{"compound": "CGe2Si", "space_group": "P3m1, #156", "system": "(11-20) surface plane, slab thickness = 7.1 Å", "method": "DFT (r2SCAN)", "electron affinity [eV]": 4.28}
{"compound": "AlN3Sc2", "space_group": "I4/mmm, #139", "system": "(001) surface plane, slab thickness = 6.5 Å", "method": "DFT (PBE)", "electron affinity [eV]": 2.23}